Computed values

With PBEsol, we obtain for Sn3SiGe5C9 [P31m] a mixing energy relative to SnSi<sub>2</sub>C<sub>3</sub> and SnGe<sub>2</sub>C<sub>3</sub> in the P3m1 structure of -0.901 meV atom⁻¹.